crystal & symmetry & functional & volume [Å³ per atom] \\
\hline
TaTe₃ & Cmcm, no. 63 & r2SCAN+D4 & 27.2 \\